Calculated properties

hexagonal WNi₇ (space group P-6m2, No. 187) | PBEsol | optical reflectivity at a wavelength of 589 nm: 64.76 % | index of refraction at 589 nm: 3.975 | absorption index k at 589 nm: 4.513 | index of refraction at 193 nm: 1.272 | absorption index k at 193 nm: 1.776
Co3PtGe4 (space group C2/m), on the lattice of Co3NiGe4 | PBEsol | DOS near E_F (about ±0.2 eV): 0.458 states/eV per atom | polycrystalline shear modulus in the Voigt-Reuss-Hill approximation: 91.62 GPa | isotropic Young's modulus in the Voigt–Reuss–Hill (VRH) scheme: 241.5 GPa | Poisson's ratio from the Hill-averaged bulk and shear moduli: 0.318 | longitudinal sound velocity v_l (polycrystalline): 5.672 km/s | shear sound speed (polycrystalline): 2.930 km/s
rhombohedral SrPbCl₆ (space group R-3, No. 148) | PET-MAD-S 1.6 (machine-learned potential) (remark: without LO-TO splitting) | highest Γ-point phonon frequency: 276 1/cm
trigonal CoIrF₆ (space group P-3, No. 147) | PBEsol | ρ: 6.458 g cm⁻³ | avg. NN distance r_NN: 1.928 Å | unit-cell edge length a: 4.914 Å | c-axis length: 13.47 Å
Hf3Zr6Ti3Fe2Se4 (space group P31m) | PBEsol | calculated band-gap energy: 0.0 eV
tetragonal BaMn₂Sn₂ (space group I4/mmm, No. 139) | r²SCAN-L | DOS near E_F (about ±0.2 eV): 0.327 states/eV per atom | maximum atom-resolved spin moment: 3.727 μB
monoclinic C₂N₄O₄S₃ (space group C2/c, No. 15), -3% equibiaxial strain in (001), other strain components zero | DD-r²SCANH | calculated E_g (direct): 3.837 eV
monoclinic C₂₈H₂₂O₂S₄ (space group P2₁/c, No. 14), at p = 1 GPa | r²SCAN+D3(BJ) | wavenumber of the lowest-lying optical phonon at the Brillouin zone centre (negative if imaginary): 18.72 1/cm